First-principles data

## AlSn₃Sr₂ [R3m, rhombohedral]
r²SCAN results
density: 4.78 g/cm³
energy above competing phases: 26 meV/atom
cohesive energy: 3.37 eV/atom
states at Fermi level: 0.27 per eV per atom

## Ti13Co2 [P-1]
r²SCAN results
density: 5.05 g/cm³
energy above competing phases: 97 meV/atom
cohesive energy: 4.70 eV/atom
states at Fermi level: 1.04 per eV per atom

## Ca3GeTe4 [R3m]
r2SCAN+rVV10 results
density: 4.64 g/cm³
energy above competing phases: 26 meV/atom
cohesive energy: 4.03 eV/atom

## Al₄CrFe [P1, triclinic]
r²SCAN results
density: 4.27 g/cm³
energy above competing phases: 96 meV/atom
cohesive energy: 3.89 eV/atom
states at Fermi level: 0.41 per eV per atom

## As₃In₄Te [I4̄2m, tetragonal]
r2SCAN+rVV10 results
density: 5.41 g/cm³
energy above competing phases: 108 meV/atom
cohesive energy: 3.05 eV/atom
states at Fermi level: 0.30 per eV per atom

## HfN₂Ta [P6₃/mmc, hexagonal]
r²SCAN results
density: 14.59 g/cm³
energy above competing phases: 168 meV/atom
states at Fermi level: 0.45 per eV per atom

## CCdSc₃ [Pm3̄m, cubic]
r²SCAN results
density: 4.55 g/cm³
energy above competing phases: -73 meV/atom
states at Fermi level: 0.63 per eV per atom

## CsS₂V [I4̄2d, tetragonal]
r²SCAN results
density: 3.46 g/cm³
energy above competing phases: 117 meV/atom
cohesive energy: 4.10 eV/atom
states at Fermi level: 0.12 per eV per atom

## BiSn3Te2 [P-3m1]
r2SCAN+rVV10 results
density: 6.92 g/cm³
energy above competing phases: 106 meV/atom
cohesive energy: 3.08 eV/atom
states at Fermi level: 0.27 per eV per atom

## V5Ge3N [P63/mcm]
r²SCAN results
density: 7.04 g/cm³
energy above competing phases: 19 meV/atom
cohesive energy: 5.03 eV/atom
states at Fermi level: 0.81 per eV per atom

## O₃SrZn₂ [Immm, orthorhombic]
r²SCAN results
density: 5.98 g/cm³
energy above competing phases: 32 meV/atom
cohesive energy: 4.25 eV/atom

## C₂F₆ (hexafluoroethane) [R3̄, rhombohedral]
r2SCAN+rVV10 results
density: 2.49 g/cm³
energy above competing phases: 66 meV/atom
cohesive energy: 4.43 eV/atom

## MoSi [P6̄m2, hexagonal]
r²SCAN results
density: 6.97 g/cm³
energy above competing phases: 171 meV/atom
cohesive energy: 5.41 eV/atom
states at Fermi level: 0.37 per eV per atom

## Ca3Hg3Sb4 [I-43d]
r²SCAN results
density: 7.29 g/cm³
energy above competing phases: 58 meV/atom
cohesive energy: 2.39 eV/atom

## half-Heusler GeInLi [F4̄3m, cubic]
r²SCAN results
density: 5.12 g/cm³
energy above competing phases: -74 meV/atom
cohesive energy: 2.95 eV/atom
states at Fermi level: 0.00 per eV per atom

## Hf2MoTe2 [I4/mmm]
optB86b-vdW results
density: 10.20 g/cm³
energy above competing phases: 35 meV/atom
states at Fermi level: 0.50 per eV per atom

## CaBeF₄ (calcium fluoroberyllate) [I4₁/a, tetragonal]
r²SCAN results
density: 3.20 g/cm³
energy above competing phases: 12 meV/atom
cohesive energy: 5.46 eV/atom

## Co₈La₃ [Im3̄m, cubic]
r²SCAN results
density: 8.23 g/cm³
energy above competing phases: 92 meV/atom
cohesive energy: 4.46 eV/atom
states at Fermi level: 0.67 per eV per atom

## Ag₂F₄Li₃ [P3̄m1, trigonal]
r²SCAN results
density: 5.63 g/cm³
energy above competing phases: 10 meV/atom
cohesive energy: 3.94 eV/atom
states at Fermi level: 0.03 per eV per atom

## AsCu₃O₄ [Pc, monoclinic], ISPIN = 1
r2SCAN+U results
density: 5.82 g/cm³

## LiSe₂V [P6₃/mmc, hexagonal]
r²SCAN results
density: 5.01 g/cm³
energy above competing phases: 58 meV/atom
cohesive energy: 3.94 eV/atom

## O₆Ti₂V [P4₂/mnm, tetragonal]
r2SCAN+U results
density: 4.37 g/cm³
energy above competing phases: 21 meV/atom

## zinc-blende indium arsenide [F4̄3m, cubic]
r2SCAN+rVV10 results
density: 5.60 g/cm³
cohesive energy: 3.21 eV/atom
experiment: density 5.667 g/cm³ (zincblende), cohesive energy 549 kJ/mol (zinc blende)

## Al₂Ga₂O₇Pb [C2/c, monoclinic]
r²SCAN results
density: 5.13 g/cm³
cohesive energy: 5.39 eV/atom